Calculated properties

formula  symmetry  system  functional  remark  result
amorphous gallium-zinc oxide (2:1 Ga:Zn)  -  Ga atom (bonded to 6 O; 2.93 Å from the defect) at interstitial H (charge -1; as a hydroxyl; nearest metals Zn at 2.4 Å, Zn at 2.5 Å, Zn at 2.6 Å, Zn at 2.8 Å and Ga at 2.8 Å)  LAK on r2SCAN geometries  such values missed their lab check; a learned potential made the glass; metals trap two of the electrons, and in HSE06 such forms are almost never as stable as charge +1; includes a lasting rearrangement of the glass  quadrupole coupling C_Q of ⁷¹Ga -14.3 MHz
Al₃Sc  Pm3̄m  substitutional Co (Co_Sc) in the off-centre configuration  PBEsol  it's magnetic in only some functionals  local magnetic moment of the Co defect atom along the cell's 0.00 μB